Computed values

We ran PBE+D3(BJ) on Hf2SeTe3 in P3m1, trigonal and found that its ρ_calc is 8.241 g/cm³, its average nearest-neighbour interatomic distance is 2.802 Å, its a-axis lattice constant is 3.828 Å, its unit cell dimension c is 13.00 Å and its mean nearest-neighbour (NN) distance of hafnium for a coordination number of 6 is 2.820 Å.
When HgZnSeS in R3m, rhombohedral ((2,2) superlattice) is calculated with DFT-PBE, the ρ_calc is 6.209 g/cm³, the average nearest-neighbour interatomic distance is 2.468 Å, the a-axis lattice constant is 4.131 Å, the unit cell dimension c is 40.93 Å, the mean nearest-neighbour (NN) distance of selenium for a coordination number of 4 is 2.583 Å and the mean nearest-neighbour (NN) distance of sulfur for a coordination number of 4 is 2.507 Å.
We ran DFT (LDA) on Ti2Pt2SiGe in P-4m2, tetragonal ((1,1) superlattice) and found that its ρ_calc is 9.749 g/cm³, its average nearest-neighbour interatomic distance is 2.524 Å, its a-axis lattice constant is 4.132 Å, its unit cell dimension c is 5.851 Å, its mean nearest-neighbour (NN) distance of germanium for a coordination number of 4 is 2.555 Å and its mean nearest-neighbour (NN) distance of silicon for a coordination number of 4 is 2.509 Å.
When LaScO3 in P6_3/mmc, hexagonal is calculated with DFT-PBE, the ρ_calc is 5.036 g/cm³, the average nearest-neighbour interatomic distance is 2.143 Å, the a-axis lattice constant is 3.773 Å, the unit cell dimension c is 12.41 Å and the mean nearest-neighbour (NN) distance of lanthanum for a coordination number of 6 is 2.424 Å. As measured, LaScO3 (perovskite, Pnma) has a density of 5.786 g/cm³ (from unit-cell volume).
When HfZrS2Te2 in Pm, monoclinic is calculated with PBE+D3(BJ), the ρ_calc is 6.235 g/cm³, the average nearest-neighbour interatomic distance is 2.646 Å, the a-axis lattice constant is 6.475 Å, the lattice parameter b is 3.751 Å, the unit cell dimension c is 6.485 Å and the cell angle beta (conventional cell) is 95.06 °.
When KTaO3 in Amm2 is calculated with DFT-PBE, the ρ_calc is 6.795 g/cm³, the average nearest-neighbour interatomic distance is 2.149 Å, the a-axis lattice constant is 4.026 Å, the lattice parameter b is 5.703 Å, the unit cell dimension c is 5.705 Å and the mean nearest-neighbour (NN) distance of tantalum for a coordination number of 6 is 2.016 Å. Experimentally, KTaO3 (cubic perovskite, Pm-3m) has a density of 7.022 g/cm³ (calculated from crystal structure).
We ran DFT-r2SCAN on Hf4CN3 in C2/m, monoclinic and found that its ρ_calc is 13.59 g/cm³, its average nearest-neighbour interatomic distance is 2.255 Å, its a-axis lattice constant is 10.66 Å, its lattice parameter b is 3.212 Å, its unit cell dimension c is 5.564 Å and its cell angle beta (conventional cell) is 99.97 °.
We ran DFT-PBE on Y2Al2SiGe in Amm2, orthorhombic ((1,1) superlattice) and found that its ρ_calc is 4.583 g/cm³, its average nearest-neighbour interatomic distance is 2.768 Å, its a-axis lattice constant is 5.746 Å, its lattice parameter b is 4.038 Å, its unit cell dimension c is 10.38 Å and its mean nearest-neighbour (NN) distance of silicon for a coordination number of 9 is 2.850 Å.